- Ni9 Sc1 Y2 (R-3m): r2SCAN cell volume per atom 13.8 A^3/atom
- YCr2Si2 (I4/mmm), +2% biaxial strain in the (001) plane: TM cell volume per atom 16.4 A^3/atom
- N3 Zr4 (C2/m): HISS cell volume per atom 13.6 A^3/atom
- Ge5 Sn2 Te7 (R-3m): PET-OMAD-S (machine-learned potential) cell volume per atom 27.1 A^3/atom
- HgCd3Se2Te2 (P3m1): r2SCAN cell volume per atom 32.1 A^3/atom
- Ge5 Mg2 O8 Zn1 (P4mm), at a pressure of 1.5 GPa: rev-vdW-DF2 cell volume per atom 13.6 A^3/atom
- InGa4P2As3 (Imm2), -3% biaxial strain in the (001) plane: GFN1-xTB (tight binding) cell volume per atom 22.9 A^3/atom
- Nb2 Ni1 V1 (Ama2): PET-MAD-S 1.6 (machine-learned potential) cell volume per atom 15.1 A^3/atom
- Ga3AlAsBi3 (Pmm2): r2SCAN cell volume per atom 29.5 A^3/atom
- As2 La1 Mg2 (P-3m1), +1.5% biaxial strain parallel to (0001): mBEEF cell volume per atom 24.3 A^3/atom
- Al1 Mn2 Si1 (I4/mmm), spin-restricted: PBEsol cell volume per atom 11.3 A^3/atom
- C4 In8 S2 Se1 Te1 (Imm2): PBEsol cell volume per atom 17.7 A^3/atom
- Fe1 Sc6 Zn5 (Immm): r2SCAN cell volume per atom 17.9 A^3/atom
- Ag1 In4 Ni3 (P4/mmm), ordered P4/mmm structure with 50% unlike-atom pairs: PBEsol cell volume per atom 16.0 A^3/atom
- ordered HfS0.5Te1.5 (C2/m): r2SCAN+D3(BJ) cell volume per atom 30.2 A^3/atom
- Cd2 Pb1 Se3 (C2/c): r2SCAN cell volume per atom 25.1 A^3/atom